Computed values

At the DFT (r2SCAN) level, Si: the Si(001) surface with 1 Ge, 4 O and 1 H added, and 1 Si removed, structure 9bde16 shows an E$_{rel}$ (start = 0) of -1.31 eV.
According to r2SCAN+rVV10, WO3 in P21/c has a ρ$_{calc}$ of 7.56 g/cm3, a decomposition energy ΔE$_{d}$ (compound minus competing phases) of -56 meV/atom and a cohesion energy of 6.57 eV atom⁻¹. Measurements on WO3 (triclinic, P-1) find a density of 7.27 g/cm³ and a cohesive energy of 6.3084 eV per atom (0 K).
At the r2SCAN+rVV10 level, IrTlGe in P4/nmm shows a ΔH$_{f}$ of -0.1 eV atom⁻¹.
At the DFT (r2SCAN) level, the ThRh$_{2}$(21$\bar{3}$0) surface in P6$_{3}$/mmc shows a surface energy of 1.4 J m-2.
At the DFT (PBE) level, the Rh₂NdGe₂(001) surface in I4/mmm, no. 139 shows a carbon adatom adsorption energy E$_{ad}$ at the PBE level of 3.46 eV.
According to RPBE, the NiPtAl$_{2}$(100) surface in P2$_{1}$ has a ΔE$_{ads}$(OH) at the RPBE level of -0.51 eV, a Cl adsorption energy (RPBE) of -0.96 eV and a ΔE_Cl* − ΔE_OH* from RPBE of -0.45 eV.
According to DFT (r2SCAN), SrLaAl$_{6}$ in Amm2 has a ρ$_{calc}$ of 3.47 g/cm3, a decomposition energy ΔE$_{d}$ (compound minus competing phases) of 16 meV/atom, a cohesion energy of 3.77 eV atom⁻¹ and a DOS at the Fermi level of 0.34 per eV per atom.
At the VASP (HSE06 on PBE+U geometries) level, the Ca–P pair defect (host: Ga$_{18}$In$_{18}$N$_{36}$, thickness: 30 nm) shows an E$_{t}$ − E$_{v}$ of 0.8171 eV, an electron capture barrier of 0.0899 eV, a log₁₀ of the Shockley-Read-Hall (SRH) carrier lifetime of -8.91 s and a η$_{IQE}$ at 1000 A cm⁻² of 2.65 %.
According to HSE (33% exact exchange) defect energies in mass action, Zn-doped GaAs (10^18.1 cm⁻³) grown at 675 °C with an anion share of 0.5 has a log₁₀ of the hole density in cm⁻³ of 18.03 and a thermodynamic supersaturation of -0.609 eV.
At the DFT (r2SCAN) level, CaGa2O4 in P21/m shows a magnetization M of 0.0 Bohr magnetons per atom.
According to r2SCAN+rVV10, Cs$_{2}$Ba$_{6}$Pd in P$\bar{3}$m1 has an atomic volume of 65 Å^3/atom.
According to DFT (r2SCAN), calcite LuBO$_{3}$ has a ρ$_{calc}$ of 6.89 g/cm3, a decomposition energy ΔE$_{d}$ (compound minus competing phases) of 13 meV/atom and a cohesion energy of 7.13 eV atom⁻¹. Measurements on LuBO3 (phase not stated) find a density of 6.9 g/cm³.